Simulation summary

With ωB97M-V/SMD//B3LYP-D4, we obtain for Si-O bond breaking by H2O in the water-solvated Si(OH)F2-OSiH3 cluster model of SiO2 (3 further explicit waters, in pure water, associative path) (remark: this method missed its lab check) a largest free energy barrier at 25 °C measured from the reactants or any preceding minimum of 41.1 kJ mol⁻¹ and a log10 k (Eyring, per bond, k in s⁻¹, 25 °C, pure water) of 5.6.
Calculations on aqueous-phase splitting by the HF2⁻ ion of the Ga–N linkage in the [Ga(OH)3–NH2]⁻ cluster representing GaN at high pH (3 further explicit waters, etchant at 1 mol/L, a path on which the metal first binds the new group) with LC-ωPBE-D3(BJ)/SMD//B3LYP-D4 (remark: this method missed its lab check; continuum solvation is poor at so high a charge; the metal has fewer neighbors than in many solids, so may react far more easily than its film; the metal may hold too few waters; ωB97M-V's barriers on metals are below measured ones) yield a largest free energy barrier at 25 °C measured from the reactants or any preceding minimum of 17.4 kJ mol⁻¹ and a log₁₀(k_TST/s⁻¹) per bond (25 °C, [etchant] = 1 M) of 9.7.
Calculations on the aqueous cleavage of the Si-O bond of SiF3-OSi(OH)2F (a cluster model of SiO2) by OH⁻ (3 further explicit waters, etchant at 1 mol/L, an alternative to the lowest path found, associative path) with LC-ωPBE-D3(BJ)/SMD//B3LYP-D4 (remark: this method missed its lab check; the vibrations don't confirm a saddle) yield a largest free energy barrier at 25 °C measured from the reactants or any preceding minimum of 66.9 kJ mol⁻¹.
Calculations on the breaking of the Si-O bond in a cluster model of SiO2, SiF3-OSi(OH)3, on reaction with H2PO4⁻ in the aqueous phase (3 further explicit waters, etchant at 1 mol/L, associative path) with ωB97M-V/C-PCM//B3LYP-D4 (remark: this method missed its lab check) yield a largest free energy barrier at 25 °C measured from the reactants or any preceding minimum of 40.9 kJ mol⁻¹ and a log₁₀(k_TST/s⁻¹) per bond (25 °C, [etchant] = 1 M) of 5.6.
Calculations on the cleavage of the Si–Ge bond by HF in water for the SiH2(OH)-GeH3 cluster model of SiGe (3 further explicit waters, etchant at 1 mol/L, associative path) with LC-ωPBE-D3(BJ)/SMD//B3LYP-D4 (remark: this method missed its lab check; ωB97M-V's barriers for Ge and SiGe are far above those from measured etch rates) yield a largest free energy barrier at 25 °C measured from the reactants or any preceding minimum of 81.9 kJ mol⁻¹ and a log₁₀(k_TST/s⁻¹) per bond (25 °C, [etchant] = 1 M) of -1.6.
With r2SCAN-D4/SMD//B3LYP-D4, we obtain for the aqueous-phase oxidation, with HO2⁻ as the oxidant, of the germanium–silicon bond in the Ge(OSiH3)2(SiH3)-SiH3 cluster used to model SiGe under its native oxide (3 further explicit waters, etchant at 1 mol/L, multistep oxidation) (remark: this method missed its lab check; ωB97M-V's barriers for Ge and SiGe are far above those from measured etch rates) a largest free energy barrier at 25 °C measured from the reactants or any preceding minimum of 19.5 kJ mol⁻¹ and a log₁₀(k_TST/s⁻¹) per bond (25 °C, [etchant] = 1 M) of 9.4.
With ωB97M-V/C-PCM//B3LYP-D4, we obtain for the aqueous cleavage of the Ti-N bond of Ti(NH2)3-NHTi(NH2)3 (a cluster model of a nitrogen-rich nitride of Ti) by H2O2 (keeping its O-O bond) (3 further explicit waters, etchant at 1 mol/L, an alternative to the lowest path found, a path on which the metal first binds the new group) (remark: this method missed its lab check; the metal has fewer neighbors than in many solids, so may react far more easily than its film; the metal may hold too few waters; ωB97M-V's barriers on metals are below measured ones; forms with a further bridge, which can be much lower, were left out) a largest free energy barrier at 25 °C measured from the reactants or any preceding minimum of 27.8 kJ mol⁻¹.
Calculations on the Si(OH)3-NHSiH3 + NH3 reaction in water (Si–N bond breaking, silicon nitride cluster model) (3 further explicit waters, etchant at 1 mol/L, associative path) with ωB97M-V/C-PCM//B3LYP-D4 (remark: this method missed its lab check; ωB97M-V's Si-N barriers are far below those from measured etch rates) yield a largest free energy barrier at 25 °C measured from the reactants or any preceding minimum of 86.3 kJ mol⁻¹ and a log₁₀(k_TST/s⁻¹) per bond (25 °C, [etchant] = 1 M) of -2.3.
Calculations on F⁻-induced Si–Ge bond scission in the SiGe model cluster SiH2(OH)-GeH3 in water (3 further explicit waters, etchant at 1 mol/L, associative path) with DLPNO-CCSD(T)/CBS//B3LYP-D4 plus ωB97M-V/SMD solvation (remark: this method missed its lab check; rough, as its top isn't a saddle; ωB97M-V's barriers for Ge and SiGe are far above those from measured etch rates) yield a largest free energy barrier at 25 °C measured from the reactants or any preceding minimum of 51.4 kJ mol⁻¹ and a log₁₀(k_TST/s⁻¹) per bond (25 °C, [etchant] = 1 M) of 3.8.
With ωB97M-V/C-PCM//B3LYP-D4, we obtain for the rupture of the Si–N linkage of Si(NH2)F2–NHSiH3 (a molecular model of silicon nitride) on reaction with the F⁻ ion in water (3 further explicit waters, etchant at 1 mol/L, an alternative to the lowest path found, associative path) (remark: this method missed its lab check; ωB97M-V's Si-N barriers are far below those from measured etch rates) a largest free energy barrier at 25 °C measured from the reactants or any preceding minimum of 64.1 kJ mol⁻¹.
Calculations on the reaction SiH(OSiH3)(SiH3)-SiH3 + OH⁻ (Si-Si cleavage, aqueous, Si native oxide cluster model) (3 further explicit waters, etchant at 1 mol/L, associative path) with ωB97M-V/SMD//B3LYP-D4 (remark: this method missed its lab check; rough, as its top isn't a saddle) yield a largest free energy barrier at 25 °C measured from the reactants or any preceding minimum of 33.2 kJ mol⁻¹ and a log₁₀(k_TST/s⁻¹) per bond (25 °C, [etchant] = 1 M) of 7.0.
Calculations on the aqueous cleavage of the Si-Si bond of Si(BH3⁻)(SiH3)(OH)-SiH3 (a cluster model of silicon with boron) by HF (3 further explicit waters, etchant at 1 mol/L, direct path with no adduct) with r2SCAN-D4/SMD//B3LYP-D4 (remark: this method missed its lab check) yield a largest free energy barrier at 25 °C measured from the reactants or any preceding minimum of 99.4 kJ mol⁻¹ and a log₁₀(k_TST/s⁻¹) per bond (25 °C, [etchant] = 1 M) of -4.6.